Task: estimate the RPBE result for N at the O position (site 3 of 5) in monoclinic Li2H2SeO5 (space group P2_1, monoclinic) (5% N).
Answer: net spin moment of the cell 1 μB and largest spin moment on one atom 0.293 μB

Q: What does HSE03 give for a neutral Al antisite on the P site in zincblende AlP (32-atom cell) (remark: doubtful)?
A: The net spin moment of the cell is 2 μB.

Q: What does PBEsol give for a neutral missing As atom (site 1 of 4) in trigonal ordered Ga0.75Al0.25As (space group P3m1, trigonal) (32-atom cell) (remark: doubtful: the moment doesn't fit the electron count, so bands are partly filled on this k-mesh)?
A: The net spin moment of the cell is 0.667 μB and the largest spin moment on one atom is 0.044 μB.

Task: estimate the PBE+D3(BJ) result for Sb substituting for Mo in WMoS4 (space group P-3m1) (1 in 8) (remark: doubtful).
Answer: net spin moment of the cell 0.954 μB

Q: What does PBE+D3 give for a neutral P antisite on the Be site in rhombohedral K4BePAs (space group R3m, rhombohedral) (28-atom cell) (remark: doubtful)?
A: The net spin moment of the cell is 1 μB.

Q: What does PBE give for Sb at the Zr position in rhombohedral Zr3Ge3N8 (space group R3, rhombohedral) (1 in 6) (remark: doubtful: the moment doesn't fit the electron count, so bands are partly filled on this k-mesh)?
A: The net spin moment of the cell is 0.779 μB and the largest spin moment on one atom is 0.178 μB.

Q: What does vdW-DF-cx give for a neutral K vacancy in KCaCO3F (space group P-6m2) (28-atom cell) (remark: doubtful: the moment doesn't fit the electron count, so bands are partly filled on this k-mesh)?
A: The net spin moment of the cell is 0.556 μB and the largest spin moment on one atom is 0.067 μB.

Task: estimate the PBE result for Cu at the Mg position in tetragonal Be3MgO4 (space group I-42m, tetragonal) (1 in 8).
Answer: net spin moment of the cell 1 μB and largest spin moment on one atom 0.574 μB

Task: estimate the PBE result for Fe substituting for Cr in CrAl5 (space group P6322) (1 in 6) (remark: doubtful).
Answer: net spin moment of the cell 0.010 μB and largest spin moment on one atom 0.007 μB

Q: What does PBE give for Ge at the P position (site 1 of 2) in trigonal Ga3PAs2 (space group P3m1, trigonal) (1 in 6) (remark: doubtful)?
A: The net spin moment of the cell is 0.100 μB and the largest spin moment on one atom is 0.005 μB.

Task: estimate the PBEsol+D3(BJ) result for a neutral Al antisite on the As site (site 3 of 7) in monoclinic Ga4Al3As7 (space group Cm, monoclinic) (42-atom cell) (remark: doubtful).
Answer: net spin moment of the cell 0.433 μB and largest spin moment on one atom 0.028 μB

Q: What does r2SCAN give for Cu substituting for Ru in CoRu (space group P4/mmm) (1 in 16) (remark: doubtful)?
A: The net spin moment of the cell is 24.81 μB.

Q: What does r2SCAN give for Hg at the Ga position (site 1 of 3) in rhombohedral ordered Ga1.5Al0.5O3 (space group R3, rhombohedral) (1 in 12)?
A: The net spin moment of the cell is 1 μB and the largest spin moment on one atom is 0.180 μB.

Q: What does mBJ give for Nb at the W position in tetragonal Sr2NiWO6 (space group I4/m, tetragonal) (1 in 4)?
A: The net spin moment of the cell is 7 μB and the largest spin moment on one atom is 1.743 μB.

Task: estimate the PBE result for V substituting for Hf in HfZr4O10 (space group I4/m) (1 in 4).
Answer: net spin moment of the cell 1 μB and largest spin moment on one atom 0.905 μB

Q: What does PBE+D3(BJ) give for As at the S position in trigonal HfSnSSe3 (space group P3m1, trigonal) (1 in 4) (remark: doubtful: the moment doesn't fit the electron count, so bands are partly filled on this k-mesh)?
A: The net spin moment of the cell is 0.889 μB and the largest spin moment on one atom is 0.135 μB.

Task: estimate the PBEsol result for a neutral F interstitial defect in trigonal InAl2N3 (space group P3m1, trigonal) (36-atom cell) (remark: doubtful).
Answer: net spin moment of the cell 0.253 μB and largest spin moment on one atom 0.064 μB

Task: estimate the r2SCAN result for Ge at the Sb position (6-fold site) in a sheet of Sb2Se3 (12.5% Ge).
Answer: net spin moment of the cell 1 μB and largest spin moment on one atom 0.174 μB

Q: What does r2SCAN give for a neutral Zr vacancy in ZrTi3O8 (space group Cmmm) (48-atom cell) (remark: doubtful)?
A: The net spin moment of the cell is 4 μB.

Q: What does WC give for Hg substituting for Na in NaIO2F2 (space group Cmcm) (1 in 4) (remark: doubtful)?
A: The net spin moment of the cell is 1 μB.

Task: estimate the PBE+D3(BJ) result for Ti at the Sb position (3-fold site) in orthorhombic Sb2S3 (space group Pnma, orthorhombic) (1 in 16).
Answer: net spin moment of the cell 0.998 μB and largest spin moment on one atom 0.718 μB

Q: What does PBEsol give for Ag at the Si position in monoclinic ordered Ge0.5Si0.5O2 (space group P2_1/c, monoclinic) (1 in 6)?
A: The net spin moment of the cell is 1 μB and the largest spin moment on one atom is 0.362 μB.

Q: What does r2SCAN give for Sb at the Ge position in monoclinic Na2GeO3 (space group Cm, monoclinic) (1 in 6)?
A: The net spin moment of the cell is 1 μB and the largest spin moment on one atom is 0.193 μB.

Task: estimate the r2SCAN+D3(BJ)-ATM result for a neutral Ga antisite on the vanadium site in tetragonal Mg2GaVP4 (space group I-4, tetragonal) (32-atom cell).
Answer: net spin moment of the cell 1.921 μB and largest spin moment on one atom 0.126 μB